Q: What does HSE06 on r²SCAN geometries give for an O atom (bonded to 1 In, 1 Ga and 2 Zn at 1.87 to 2.38 Å) in amorphous-phase InGaZnO4 (defect-free, melt-quenched sample 7) (remark: such values missed their lab check; a learned potential made the glass)?
A: The quadrupole coupling C_Q of ¹⁷O is 4.21 MHz.

Q: What does r²SCAN give for an O atom (bonded to 3 In and 1 Zn; to 3 In without the defect; 3.42 Å from the defect) at an O vacancy (charge +2; the missing O was bonded to 3 In and 1 Zn; nearest metals Zn at 1.9 Å, In at 2.3 Å, In at 2.6 Å, In at 2.7 Å and In at 3.2 Å) in amorphous ternary oxide containing indium and zinc in a mole ratio of 2 to 1 (remark: such values missed their lab check; a learned potential made the glass)?
A: The quadrupole coupling C_Q of ¹⁷O is 3.89 MHz and the field-gradient asymmetry η is 0.19.

Q: What does r²SCAN give for an O atom (bonded to 1 In, 1 Ga and 1 Zn; 1.82 Å from the defect) at interstitial H (charge +1; as a hydroxyl; nearest metals In at 2.5 Å, Zn at 2.7 Å, In at 2.8 Å, Ga at 2.9 Å and In at 3.1 Å) in amorphous phase of In-Ga-Zn-O with 2:1:2 cation stoichiometry (remark: such values missed their lab check; a learned potential made the glass)?
A: The quadrupole coupling C_Q of ¹⁷O is 3.64 MHz and the field-gradient asymmetry η is 0.72.

Task: estimate the LAK on r²SCAN geometries result for an O atom (bonded to 4 In at 2.14 to 2.28 Å) in amorphous phase of In-Ga-Zn-O with 3:1:1 cation stoichiometry (defect-free, melt-quenched sample 2) (remark: such values missed their lab check; a learned potential made the glass).
Answer: quadrupole coupling C_Q of ¹⁷O 2.13 MHz

Task: estimate the LAK on r²SCAN geometries result for an O atom (neighbours In at 2.10 Å (which has 5 O), In at 2.17 Å (6 O), In at 2.18 Å (4 O), In at 2.42 Å (6 O); 2.59 Å from the defect) at interstitial H (charge -1; as H on metal; nearest metals In at 1.9 Å, In at 2.0 Å, Ga at 2.8 Å, In at 3.0 Å and In at 3.1 Å) in amorphous phase of In-Ga-Zn-O with 4:1:1 cation stoichiometry (remark: such values missed their lab check; a learned potential made the glass; usually not the lowest form at this charge).
Answer: quadrupole coupling C_Q of ¹⁷O 2.47 MHz and field-gradient asymmetry η 0.59

Task: estimate the HSE06 on r²SCAN geometries result for an O atom (bonded to 2 In and 1 Ga; 2.53 Å from the defect) at interstitial H (charge -1; as a hydroxyl; nearest metals In at 2.6 Å, Ga at 2.6 Å, In at 2.6 Å, Ga at 2.9 Å and Ga at 3.3 Å) in amorphous phase of In-Ga-Zn-O with 1:2:1 cation stoichiometry (remark: such values missed their lab check; a learned potential made the glass; metals trap two of the electrons, and in HSE06 such forms are almost never as stable as charge +1; includes a lasting rearrangement of the glass).
Answer: quadrupole coupling C_Q of ¹⁷O 5.07 MHz

Q: What does r²SCAN give for an O atom (bonded to 2 In, 1 Ga and 1 Zn; 2.97 Å from the defect) at an O vacancy holding two H (charge +2; as one H on metal and a hydroxyl; the missing O was bonded to 3 In and 1 Zn; nearest metals Zn at 1.8 Å, In at 2.1 Å, In at 2.4 Å, In at 2.4 Å and Ga at 3.8 Å) in amorphous phase of In-Ga-Zn-O with 2:1:1 cation stoichiometry (remark: such values missed their lab check; a learned potential made the glass)?
A: The quadrupole coupling C_Q of ¹⁷O is -2.03 MHz and the field-gradient asymmetry η is 0.64.

Task: estimate the HSE06 on r²SCAN geometries result for an O atom (bonded to 3 In; 3.25 Å from the defect) at an O vacancy (charge 0; the missing O was bonded to 2 In and 1 Ga; nearest metals Ga at 1.8 Å, In at 2.1 Å, In at 2.6 Å, In at 3.1 Å and In at 3.2 Å) in amorphous phase of In-Ga-Zn-O with 10:1:1 cation stoichiometry (remark: such values missed their lab check; a learned potential made the glass; it may ionize in a larger cell).
Answer: quadrupole coupling C_Q of ¹⁷O 3.85 MHz